{"compound": "(111) Ge4Ti5 surface", "space_group": "Pnma, No. 62", "method": "GGA-PBEsol", "γ_surf [J/m^2]": 1.99}
{"compound": "(01-1) Bi8La10O27 surface", "space_group": "P1, No. 1", "method": "r²SCAN", "γ_surf [J/m^2]": 0.39}
{"compound": "(100) Na2O4Te surface", "space_group": "Pbcn, No. 60", "method": "r²SCAN", "γ_surf [J/m^2]": 0.63}
{"compound": "(20-21) AgF2H surface", "space_group": "P-6m2, No. 187", "method": "r²SCAN", "γ_surf [J/m^2]": 0.27}
{"compound": "(0001) beta-InSe surface", "method": "r²SCAN", "γ_surf [J/m^2]": 0.03}
{"compound": "(101) GeIn2P4Zn surface", "space_group": "I-42m, No. 121", "method": "r2SCAN+rVV10", "γ_surf [J/m^2]": 0.99}
{"compound": "(101) B2Li3N2 surface", "space_group": "Immm, No. 71", "method": "r2SCAN+rVV10", "γ_surf [J/m^2]": 0.64}
{"compound": "Rb32AcTi7O31F", "space_group": "P1", "system": "(011) surface", "method": "r²SCAN", "remark": "perhaps lowered by a distortion", "γ_surf [J/m^2]": 0.38}
{"compound": "Li3Ti3Ta5Ir8Si8", "space_group": "Pmm2", "system": "(100) surface", "method": "r²SCAN", "γ_surf [J/m^2]": 2.55}
{"compound": "Li2CuPSe4", "space_group": "I-4", "system": "(100) surface", "method": "r²SCAN", "γ_surf [J/m^2]": 0.37}
{"compound": "(01-12) Ca4HfO6 surface", "space_group": "R-3c, No. 167", "method": "r²SCAN", "γ_surf [J/m^2]": 1.08}
{"compound": "Al5As3S3", "space_group": "P21", "system": "(001) surface", "method": "r2SCAN+rVV10", "γ_surf [J/m^2]": 0.68}
{"compound": "half-Heusler TiNiSn", "space_group": "F-43m", "system": "(210) surface, no spin", "method": "r²SCAN", "γ_surf [J/m^2]": 2.15}
{"compound": "(010) Nb3Ni2Si surface", "space_group": "Imma, No. 74", "system": "without spin polarization", "method": "r²SCAN", "γ_surf [J/m^2]": 2.47}
{"compound": "(20-21) AlLa3MnS7 surface", "space_group": "P6_3, No. 173", "method": "r²SCAN", "remark": "may be polar", "γ_surf [J/m^2]": 0.75}
{"compound": "(111) As2CoFeTaTi surface", "space_group": "P2_1/m, No. 11", "method": "r²SCAN", "γ_surf [J/m^2]": 1.61}
{"compound": "(100) AcO8TlW2 surface", "space_group": "I-4, No. 82", "method": "r²SCAN", "γ_surf [J/m^2]": 0.68}
{"compound": "(100) LaN3W surface", "space_group": "Pca2_1, No. 29", "method": "r²SCAN", "γ_surf [J/m^2]": 1.51}
{"compound": "(01-13) AgKO4Sc2 surface", "space_group": "P-3m1, No. 164", "method": "r2SCAN+rVV10", "γ_surf [J/m^2]": 0.98}
{"compound": "(112) IrO6Sr3 surface", "space_group": "P2_1/c, No. 14", "method": "r²SCAN", "γ_surf [J/m^2]": 1.09}
{"compound": "(101) ordered Sr0.5Ca0.5F2 surface", "space_group": "P4/mmm, No. 123", "method": "r²SCAN", "γ_surf [J/m^2]": 0.45}
{"compound": "(001) Ca5Li8MgN12Si4 surface", "space_group": "C2/m, No. 12", "method": "r²SCAN", "γ_surf [J/m^2]": 1.09}
{"compound": "Na3Sc8Zr3S16", "space_group": "R3m", "system": "(10-17) surface", "method": "r²SCAN", "γ_surf [J/m^2]": 0.64}
{"compound": "(310) InZr3 surface", "space_group": "Pm-3n, No. 223", "method": "r²SCAN", "γ_surf [J/m^2]": 1.75}
{"compound": "(201) monoclinic BaBiO3 surface", "space_group": "C2/m, No. 12", "method": "r²SCAN", "γ_surf [J/m^2]": 0.62}
{"compound": "(110) BrCl4IK2PbSn surface", "space_group": "P-1, No. 2", "method": "r2SCAN+rVV10", "γ_surf [J/m^2]": 0.22}
{"compound": "Pt4Cu2ZnAl", "space_group": "P4/mmm", "system": "(001) surface", "method": "r²SCAN", "γ_surf [J/m^2]": 1.89}
{"compound": "(01-11) SbTe3 surface", "space_group": "P-3m1, No. 164", "method": "r2SCAN+rVV10", "γ_surf [J/m^2]": 0.30}
{"compound": "(10-11) BNi surface", "space_group": "P6_3/mmc, No. 194", "system": "without spin polarization", "method": "GGA-PBEsol", "γ_surf [J/m^2]": 0.70}
{"compound": "(210) Si2ThY surface", "space_group": "P2_1/m, No. 11", "method": "r²SCAN", "γ_surf [J/m^2]": 1.14}
{"compound": "Nb5Ru3", "space_group": "Im-3m", "system": "(321) surface", "method": "r²SCAN", "γ_surf [J/m^2]": 2.59}
{"compound": "(10-13) HfOsRe3Y surface", "space_group": "P6_3mc, No. 186", "method": "r²SCAN", "γ_surf [J/m^2]": 2.67}